Simulation summary

Crystal, Symmetry, Theory, Computed electronic band gap [eV]
CsHO, Cmc2_1, GW (G0W0 from PBE), 5.94